Simulation summary

When Nb_Hf in HfMoC2 [P-3m1] (1-in-9 replacement) is calculated with MACE-MPA-0 (machine-learned potential), the substitution energy is 0.5 eV.

We ran PET-OMat-S+D3(BJ) (machine-learned potential) on Ge_Sb (site 3 of 4) in Al3AsSb2 [P3m1] (1-in-12 replacement) and found that its substitution energy is 0.5 eV.

When Sn_Al (site 3 of 4) in ordered AlTe0.25Se0.25S0.5 [P3m1] (1-in-16 replacement) is calculated with DFT (LDA), the substitution energy is 1.8 eV.

We ran r2SCAN+rVV10 on As_Se (site 1 of 3) in ordered GaTe0.25Se0.75 [P3m1] (+2.4% (0001) epitaxial strain, dopant fraction 1/12) (remark: doubtful: it includes the strain energy of another functional's geometry) and found that its substitution energy is 1.2 eV.

When Ru_Mo (site 2 of 2) in δ3-MoN (1-in-16 replacement) is calculated with PET-OMat-S (machine-learned potential), the substitution energy is 2.1 eV.

When O substituting for N (site 2 of 2) in Ti8CN3 [Cmmm] (1 in 6) is calculated with DFT (LDA) (remark: doubtful: it includes the strain energy of another functional's geometry), the substitution energy is -1.5 eV.

When N substituting for C (site 3 of 5) in SnSi4C5 [Cm] (1 in 15) is calculated with MACE-MPA-0 (machine-learned potential), the substitution energy is -1.5 eV.

When In_Ga in GaAl2N3 [Cmc2_1] (1-in-4 replacement) is calculated with PET-OMat-S (machine-learned potential), the substitution energy is 1.7 eV.

We ran AM05 on Cl substituting for O (next to 2 Hf) in Ba2HfZrO6 [P4/mmm] (1 in 18) (remark: doubtful: it includes the strain energy of another functional's geometry) and found that its substitution energy is 4.4 eV.

When In_Si in NbSiC2 [R3m] (1-in-7 replacement) is calculated with DFT-PBE (remark: doubtful: it includes the strain energy of another functional's geometry), the substitution energy is 1.4 eV.

We ran DFT-PBE on Ga_Al (5-fold site) in Al2O3 [R3m] (1-in-14 replacement) and found that its substitution energy is 3.3 eV.

We ran DFT-PBEsol on Sn_Bi (site 2 of 3) in a sheet of Bi3SbTe6 (1-in-6 replacement) and found that its substitution energy is 0.3 eV.

When Pb_Ga in zinc blende GaN [F-43m] (1-in-16 replacement) is calculated with DFT-PBE, the substitution energy is 4.1 eV.

When In_Ge in CaHgGeSe3 [P-6] (1-in-6 replacement) is calculated with DFT-PBE, the substitution energy is -0.4 eV.

When Mg_Al in hcp Al [P6_3/mmc] (1-in-48 replacement) is calculated with DFT-PBEsol, the substitution energy is 0.2 eV.

We ran RPBE on Pb_Li in ordered Na0.5Li0.5NbO3 [R3] (1-in-4 replacement) (remark: doubtful: it includes the strain energy of another functional's geometry) and found that its substitution energy is 2.9 eV.

When Al_Cd in cubic spinel CdCr2O4 (1-in-4 replacement) is calculated with DFT-PBEsol, the substitution energy is -2.4 eV.

When Cd_Y (site 3 of 3) in Y3ScO6 [R3] (1-in-9 replacement) is calculated with MACE-MPA-0 (machine-learned potential), the substitution energy is 6.8 eV.

We ran SevenNet-0 (machine-learned potential) on Cr substituting for Mo in WMoSe3Te [P3m1] (1 in 4) (remark: doubtful: it includes the strain energy of another functional's geometry) and found that its substitution energy is 0.8 eV.

When Sb_Be in BeBr2 [C2/c] (1-in-10 replacement) is calculated with PBE+D3(BJ), the substitution energy is 3.0 eV.

When Sr_Ba in cubic BaSnO3 (1-in-8 replacement) is calculated with TPSS (remark: doubtful: it includes the strain energy of another functional's geometry), the substitution energy is 0.2 eV.

We ran PET-OMat-S (machine-learned potential) on Fe substituting for Ru (8-fold site) in Hf3Ru2 [P-3] (1 in 12) and found that its substitution energy is -0.2 eV.

We ran DFT-r2SCAN on Ga_Pt in CoPtSi2 [Pmn2_1] (1-in-8 replacement) (remark: doubtful: it includes the strain energy of another functional's geometry) and found that its substitution energy is 2.8 eV.

We ran PET-OMAD-S (machine-learned potential) on Se_Te in 2H-WTe2 (1-in-16 replacement) (remark: doubtful: it includes the strain energy of another functional's geometry) and found that its substitution energy is -0.7 eV.